DFT results

HSE12 predicts that ZnSe (C222) has a calculated bandgap of 2.04 eV. Experimentally, ZnSe (F-43m) has a band gap of 2.6 eV (300 K). DFT-r2SCAN gives the (010) facet of ZnCdMgTe3 (Imm2, #44) (11.2 Å thick film) a surface energy σ of 0.32 J/m^2. DFT-r2SCAN gives the (001) facet of NiY2F8 (C2/m, #12) (8.6 Å thick film) a calculated bandgap of 3.29 eV. SG4 predicts that CrV3 (P4/mmm, #123) has a DOS within ~0.2 eV of EF of 1.462 states/eV per atom and an average band velocity magnitude at EF of 3.570 10⁵ m/s. DFT-HSE06 gives Sc4CS3 (Cmmm, #65) a DOS within ~0.4 eV of EF of 0.247 states/eV per atom, a Hill shear modulus of 84.21 GPa, a Hill Young's modulus EH of 203.6 GPa, an ω_max(Γ) of the simulation cell of 484.4 1/cm, an isotropic Poisson ratio (VRH) of 0.209 and a polycrystalline longitudinal elastic wave velocity vl of 7.917 km s⁻¹. DFT-HSE06 predicts that Fe_Rh in NiRh2Sc (P4/mmm, #123) (1/16 substitution) (remark: doubtful: it includes the strain energy of another functional's geometry) has a substitution energy E_sub of -2.12 eV. WC gives a (010)-oriented film of sodium gallate (NaGaO2) (thickness t ≈ 7 Å) an electron affinity (EA) of 3.22 eV. MACE-MPA-0 (machine-learned potential) gives CoAsP (P21/c) a bulk modulus of 162 GPa. DFT-PBEsol gives Al8Cu3Co3Ni2 (Amm2, #38) an enthalpy of formation of -0.48 eV/atom. DFT-HSE06 predicts that the (010) facet of Al3InAsSb3 (Cm, #8) (6.5 Å thick film) has a calculated bandgap of 0.66 eV. DFT-r2SCAN gives ScLa3O6 (R-3, #148) a volume of 16.5 A^3/atom. DFT-HSE06 predicts that Pt_Ge⁰ (site 1 of 3) in AgPt3Ca2Ge4 (P-4m2, #115) (30-atom simulation cell) has a DOS within ~0.4 eV of EF of 0.385 states/eV per atom. DFT-r2SCAN gives Lu_Hf in tetragonal strontium hafnate (I4/mcm, #140) (1/6 substitution) a calculated largest energy gap near the Fermi level of 4.559 eV and a calculated E_LUMO − E_HOMO of 0.000 eV. Measurements on undoped SrHfO3 (cubic perovskite, Pm-3m) find a band gap of 6.1 eV. DFT-HSE06 predicts that InAl2NP2 (Imm2) has a Hill shear modulus of 54.99 GPa, a Hill Young's modulus EH of 140.4 GPa, an isotropic Poisson ratio (VRH) of 0.277, a polycrystalline longitudinal elastic wave velocity vl of 6.922 km s⁻¹, a S-wave velocity of the polycrystalline material of 3.845 km s⁻¹ and a Debye characteristic temperature from elastic data of 484.6 K. DFT-r2SCAN predicts that the (110) facet of Ni2ZrSc (Fm-3m, #225) (11.1 Å thick film) has a DOS within ~0.2 eV of EF of 0.798 states/eV per atom. DFT-r2SCAN predicts that AlInS2 (C2, #5) has an enthalpy of formation of -0.93 eV/atom. DFT-r2SCAN gives Mg5NiO6 (C2/m) a calculated largest energy gap near the Fermi level of 2.936 eV and a calculated E_LUMO − E_HOMO of 2.936 eV. DFT-r2SCAN predicts that the (100) facet of CuPt2Co (I4/mmm, #139) (5.7 Å thick film) has a calculated bandgap of 0.00 eV. GW (G₀W₀@r2SCAN) gives Pb3Te2Br2 (P-1, #2) a calculated bandgap of 1.71 eV. HSE12s gives the (001) facet of MgCaGe (P4/nmm, #129) (14.6 Å thick film) an IP of 2.23 eV. DFT-HSE06 predicts that the (001) facet of Au2TlRbI4 (I222, #23) (8.7 Å thick film) has a calculated minimum direct band gap of 3.877 eV. PET-OMat-S (machine-learned potential) gives MnCrFe4Pt2Pd4 (P-1) a volume of 14.2 A^3/atom. DFT-HSE06 gives VTaC2 (P4mm) a DOS within ~0.4 eV of EF of 0.339 states/eV per atom. HISS predicts that the (010) facet of Al2CuNi2Ti (Amm2, #38) (8.5 Å thick film) has a calculated bandgap of 0.00 eV. DFT-HSE06 predicts that In_Ga in GaRh3Y2Ge4 (P-4m2, #115) (1/4 substitution) has a DOS within ~0.4 eV of EF of 0.354 states/eV per atom. DFT-r2SCAN predicts that RuCr (Pm-3m, #221) has a volume of 13.4 A^3/atom. optB88-vdW gives the (010) facet of MoTaN (Cm, #8) (4.4 Å thick film) (remark: doubtful: it includes the strain energy of another functional's geometry) a surface energy σ of 2.75 J/m^2. DFT-PBEsol gives MgAg2SiSe4 (I-42m) (remark: doubtful) a total (electronic + ionic) dielectric constant of 10.0. DFT-PBEsol gives a neutral B interstitial in AgAl5 (P3m1) (48-atom cell) a DOS within ~0.4 eV of EF of 0.371 states/eV per atom. DFT-HSE06 predicts that the (010) facet of AlGaTe3 (Cc, #9) (12.6 Å thick film) has a calculated bandgap of 1.32 eV. DFT-PBEsol predicts that Ni_Co in CoFe5Si2 (P-4m2, #115) (1/4 substitution) has a DOS within ~0.4 eV of EF of 0.688 states/eV per atom, a spin polarization near the Fermi level of 13.33 %, a cell spin magnetic moment of 37.06 μB and a max. atomic spin moment ms of 2.582 μB. DFT-r2SCAN predicts that CrWB (Pnma, #62) has a DOS within ~0.4 eV of EF of 0.611 states/eV per atom.